compound & space group & case & lab value & functional & remark & result \\
\hline
tetragonal Cs2 H4 Pd1 & P4$_2$/mnm & uniaxial strain ε = +3.6% along [001] & - & PET-OMAD-S (machine-learned potential) & - & energy relative to the unstrained structure 1.225 meV atom⁻¹; σ$_{uniaxial}$ (tensile > 0) 0.434 GPa \\
orthorhombic Ba1 Eu1 Ge4 Ir2 Ru2 & C222 & - & - & HSE06 & - & density of states within about 0.4 eV of the Fermi energy 0.301 states/eV per atom; electron spin polarization in an energy window around E$_F$ 3.76 %; largest local spin magnetic moment μ$_{spin}$ 6.968 μB; mixing enthalpy with respect to I$\bar{4}$m2 BaRuIrGe$_2$ and I$\bar{4}$m2 EuRuIrGe$_2$ 16.55 meV atom⁻¹ \\
trigonal Al1 In2 N1 Sb2 & P3m1 & at 4 GPa & - & PBEsol & - & cell volume per atom 23.9 Å^3/atom \\
trigonal Ag1 S2 Sc1 & P3m1 & - & - & PET-MAD-S 1.6 (machine-learned potential) & without LO-TO splitting & highest optical phonon frequency at Γ 346 cm^-1 \\
hcp Ba & P63/mmc & - & - & vdW-DF-cx & - & density of states within about 0.2 eV of the Fermi energy 1.285 states/eV per atom; mean magnitude of the group velocity on the Fermi surface 2.835 10⁵ m/s \\
trigonal K3 Mo1 Na1 O8 W1 & P3m1 & - & - & evGW0@r2SCAN & - & calculated band-gap energy 7.46 eV \\
orthorhombic Cu1 Ir1 Ti1 & Cmcm & - & - & v2-sregTM & - & calculated band-gap energy 0.00 eV \\
rhombohedral In5 N4 P1 & R3m & - & - & optB88-vdW & - & density of states within about 0.2 eV of the Fermi energy 0.066 states/eV per atom \\
cubic Cu4 In1 La1 & F$\bar{4}$3m & (001) biaxial strain, ε = +2% & - & vdW-DF3-opt1 & without LO-TO splitting & highest optical phonon frequency at Γ 218 cm^-1 \\
orthorhombic Cs2 Hf1 Se3 & Cmcm & - & - & DD-r2SCANH & - & calculated band-gap energy 3.34 eV \\
tetragonal Ba1 Li1 Sb2 Tl1 & I$\bar{4}$m2 & - & - & PET-OMat-S (machine-learned potential) & without LO-TO splitting & highest optical phonon frequency at Γ 204 cm^-1 \\
orthorhombic Co2 Hf2 Mo1 Ta1 & Fmm2 & - & - & HSE06 & - & E$_f$ 0.05 eV atom⁻¹ \\
rhombohedral As4 Ga2 In3 Sb1 & R3m & - & - & r2SCAN & - & min. optical phonon freq. at Γ (imag. as negative) 29.62 cm^-1 \\
orthorhombic As1 B5 N2 P2 & Imm2 & - & - & EV93 & - & hole effective mass (harmonic mean over directions) 0.302 mₑ \\
Ba3Al3Ge2SbO14 & P321 & on the lattice of Ba3Ga3Ge2SbO14 & - & r2SCAN & - & static ε$_r$ 9.6 \\
Ti3Zn2Ga & P4/mmm & -0.75% biaxial strain in the (001) plane & - & PBEsol & without LO-TO splitting & highest optical phonon frequency at Γ 267 cm^-1 \\
hexagonal Mo1 N1 & P6$_3$/mmc & (11$\bar{2}$0) biaxial strain, ε = +2.4% & - & r2SCAN & - & density of states within about 0.2 eV of the Fermi energy 0.375 states/eV per atom; energy relative to the unstrained structure 27.14 meV atom⁻¹; average in-plane stress (tensile positive) 17.42 GPa \\
FrBe2BO3F2 & R32 & - & - & r2SCAN & - & a-axis length 4.464 Å; unit-cell parameter c 22.02 Å; D$_{calc}$ 4.428 g/cm^3; average nearest-neighbour interatomic distance 1.629 Å; shortest center-to-vertex distance in the Fr coordination polyhedron 3.028 Å; first-shell Fr bond distance (max.) 3.028 Å \\
hexagonal Al5 C3 N1 & P6$_3$mc & (10$\bar{1}$0) biaxial strain, ε = +3% & unstrained Al5 C3 N1 (P63mc): density 3.039 g/cm³ (X-ray density, X-ray diffraction); unstrained Al5 C3 N1 (hexagonal, P63mc): a = 3.287, c = 21.634 Å & r2SCAN & - & unit-cell parameter c 22.33 Å; D$_{calc}$ 2.891 g/cm^3; average nearest-neighbour interatomic distance 1.946 Å; shortest center-to-vertex distance in the Al coordination polyhedron 1.875 Å; first-shell Al bond distance (max.) 2.219 Å; out-of-plane strain ε$_⊥$ for the (10$\bar{1}$0) orientation -1.428 % \\
monoclinic Ga2 In2 S5 Se1 & C2 & - & - & r2SCAN & - & cell volume per atom 20.8 Å^3/atom \\
Mn4CP & I422 & - & - & MS-B86bl & - & calculated band-gap energy 0.00 eV \\
tetragonal Au1 Co4 Ni1 & P4/mmm & - & - & HSE06 & - & net spin moment 1.46 μB/atom \\
fluorite-type AuIn$_2$ & - & uniaxial strain ε = -0.8% along [111] & - & PBEsol & without LO-TO splitting & highest optical phonon frequency at Γ 122 cm^-1 \\
orthorhombic As1 Bi3 Ga3 In1 & Amm2 & (001) biaxial strain, ε = -0.5% & - & PBEsol & - & energy relative to the unstrained structure 0.305 meV atom⁻¹; average in-plane stress (tensile positive) -0.320 GPa \\
Sn2PtS6 & C2/m & - & - & rev-vdW-DF2 & doubtful: it includes the strain energy of another functional's geometry & E$_f$ -0.53 eV atom⁻¹ \\
tetragonal Li1 Na2 Nb1 S4 & P$\bar{4}$2m & - & - & r2SCAN & - & D$_{calc}$ 1.578 g/cm^3; average nearest-neighbour interatomic distance 2.449 Å; a-axis length 6.878 Å; unit-cell parameter c 6.097 Å; average distance from the Nb site to its 4 nearest neighbors 2.280 Å \\
tetragonal Ag3 Ba2 Li1 Y2 & I4mm & uniaxial strain ε = -1.5% along [001] & - & MACE-MPA-0 (machine-learned potential) & - & min. optical phonon freq. at Γ (imag. as negative) 40.65 cm^-1 \\
Zn2Sn2SSe2Te & Pmm2 & - & - & MS-B86bl & - & density of states within about 0.2 eV of the Fermi energy 0.244 states/eV per atom \\
rhombohedral Ni2 O6 Pb1 Sn1 & R3 & - & - & HSE06 & - & cell volume per atom 11.5 Å^3/atom \\
LiRuBr6 & R-3 & - & - & SevenNet-l3i5 (machine-learned potential) & not the ground state & min. optical phonon freq. at Γ (imag. as negative) 33.58 cm^-1 \\
hexagonal delafossite ScCuO$_2$ & - & uniaxial strain ε = +2% along [0001] & - & PBEsol & - & min. optical phonon freq. at Γ (imag. as negative) 59.07 cm^-1; one-third of the trace of the high-frequency dielectric tensor 6.120; directionally averaged long-wavelength refractive index 2.474; refractive index difference n$_e$ − n$_o$ -0.150 \\
cubic Br6 Li1 Rb2 Y1 & Fm$\bar{3}$m & with the lattice vectors of Rb$_2$LiYCl$_6$ & - & mBEEF & - & calculated minimum direct band gap 4.767 eV \\